Task: estimate the r2SCAN on r2SCAN+rVV10 geometries result for a surface Si atom (bonded to F and 2 O, and to C of the adsorbate; 1.5 Å below the adsorbate-free surface's top heavy atom) beside reacted AlMe3 (split into C2H6Al (on F and O) and CH3 (on Si)) on non-crystalline SiO2 carrying 4.1 fluorine atoms per nm² of surface (surface coverage 0.69 nm⁻²) (remark: one small patch, and a learned potential made the glass; the surface is metastable, as it has a lower form; other products may be lower).
Answer: Bader charge of Si (ground state) 3.12 e and Bader charge of Si (with the core hole, counting its charge) 2.99 e

Task: estimate the r2SCAN on r2SCAN+rVV10 geometries result for a surface Si atom (bonded to 3 Si, and to Cl of the adsorbate; 0.3 Å below the adsorbate-free surface's top heavy atom) beside reacted SiHCl3 (split into Cl2HSi (on Si) and Cl (on Si)) on bare Si(100), with buckled dimers (p(2×2)) (coverage 0.85 per nm²) (remark: other products may be lower).
Answer: Bader charge of Si (ground state) 0.56 e and Bader charge of Si (with the core hole, counting its charge) -0.51 e

Task: estimate the DFT (r2SCAN) result for the oxygen-silicon pair (O_N–Si_N) in β-silicon nitride (P63/m, #176) (charge -2, on the N site with 3 Si at 1.73 to 1.74 Å, atom: Si with 4 Si at 2.17 to 2.67 Å and 1 N at 2.75 Å, part of the defect).
Answer: Bader charge of Si (ground state) 0.89 e and change in the Bader charge of Si (from the perfect crystal) -2.19 e

Q: What does DFT (r2SCAN) give for the carbon-oxygen pair (C_i–O_i) in 4H-silicon carbide (4H polytype, charge +2, on the C site with 4 Si at 1.88 to 1.90 Å, atom: Si with 1 O at 1.67 Å and 3 C at 1.83 to 1.87 Å, 1.7 Å from the defect)?
A: The Bader charge of Si (ground state) is 2.84 e and the change in the Bader charge of Si (from the perfect crystal) is 0.11 e.